DFT results

Compound, Symmetry, Case, Theory, Electron affinity [eV]
Ni4Ti2HfSb4, I-42m, "(001) facet, top layer HfSb2, then 2 Ni, from the bulk band edges", r2SCAN, 4.0
α-Cu2BaS2, -, "(210) facet, top layer S, then S and Ba, from the bulk band edges", r2SCAN, 2.8